Calculated properties

| crystal | symmetry | case | functional | remark | specific surface energy [J/m2] | experiment |
|---|---|---|---|---|---|---|
| chalcopyrite zinc tin antimonide | - | (110) face, 6.7-Å-thick slab | PET-OMat-S (machine-learned potential) | - | 0.43 | - |
| Na2MgPb | P63/mmc | (10-10) surface, 8.9 Å film | TPSS | doubtful: it includes the strain energy of another functional's geometry | 0.57 | - |
| Ba2IrO4 | I4/mmm | (001) surface, 6.5 Å film | DFT (LDA) | - | 0.58 | - |
| SnSi5C6 | P31m | (10-10) surface, 14.3 Å film | SevenNet-l3i5 (machine-learned potential) | - | 2.39 | - |
| B2 MgY | - | (110) face, 13.4-Å-thick slab | DFT (LDA) | - | 1.09 | - |
| NbP$_2$Ta | Pmm2 | (010) face, 8.3-Å-thick slab | DFT-PBEsol | - | 3.02 | - |
| GeNa$_2$O$_4$Zn | C222$_1$ | (110) face, 10.9-Å-thick slab | SCAN | doubtful: it includes the strain energy of another functional's geometry | 0.53 | - |
| CsTaTe3 (10-10) surface | P63/mmc, hexagonal | 20.7 Å thick film | DFT-r2SCAN | doubtful: it includes the strain energy of another functional's geometry | 0.09 | - |
| K | Im-3m | (110) surface, 11.2 Å film | DFT-r2SCAN | doubtful: it includes the strain energy of another functional's geometry | 0.12 | K (bcc, Im-3m): mean surface energy 0.149 J/m² |
| MoTi | Cmmm | (100) face, 10.9-Å-thick slab | WC | doubtful: it includes the strain energy of another functional's geometry | 2.73 | - |
| orthorhombic zinc germanium nitride | - | (100) face, 5.5-Å-thick slab | DFT-PBE | - | 1.35 | - |
| alpha-sodium aluminate | - | (11$\bar{2}$0) face, 7.2-Å-thick slab | optB86b-vdW | doubtful: it includes the strain energy of another functional's geometry | 1.74 | - |
| Th2SiGe | Pmc21 | (010) surface, 11.7 Å film | DFT-r2SCAN | - | 1.52 | - |
| cadmium germanium nitride (CdGeN$_2$) | P3m1 | (11$\bar{2}$0) face, 8.2-Å-thick slab | DFT-PBEsol | - | 0.74 | - |
| strontium (Sr) | Fm$\bar{3}$m | (001) face, 9.0-Å-thick slab | DFT-PBE | - | 0.33 | - |
| ferroelectric lithium tantalate | R3c | (11$\bar{2}$0) face, 7.7-Å-thick slab | DFT-PBEsol | - | 1.45 | - |
| Mo2Ni3P | P63/mmc | (10-10) surface, 8.1 Å film | DFT-PBEsol | - | 2.86 | - |
| Mo$_2$W$_3$ | Fmmm | (010) face, 4.5-Å-thick slab | EAM (force field) | - | 2.40 | - |
| As$_3$Ga$_2$In | P3m1 | (11$\bar{2}$0) face, 4.1-Å-thick slab | PET-OMat-S (machine-learned potential) | - | 0.39 | - |
| wurtzite InN | P63mc | (10-10) surface, 12.4 Å film | DFT-r2SCAN | - | 1.44 | - |
| CoFe$_2$Mn | P4/mmm | (110) face, 7.8-Å-thick slab | DFT-PBEsol | - | 2.96 | - |
| CsScF4 | I-4m2 | (100) surface, 4.1 Å film | PET-OMAD-S (machine-learned potential) | - | 0.08 | - |
| NaSbTe$_2$ | P3m1 | (11$\bar{2}$0) face, 10.4-Å-thick slab | DFT-PBEsol | doubtful: the cells may differ in a second way, such as a distortion that only some of them made, so their differences needn't come from the stated change | 0.09 | - |
| AlIn5N6 | P31m | (10-10) surface, 5.3 Å film | MACE-MPA-0 (machine-learned potential) | - | 1.47 | - |